{"formula": "CaGe2", "sg": "No. 164", "xc": "r2SCAN", "average formation energy E_f for a vacancy set [eV]": 0.71}
{"formula": "Rb2K4Mg3Si3Te6Se6", "sg": "No. 35", "xc": "r2SCAN+rVV10", "net magnetization [μ_B/atom]": 0.00}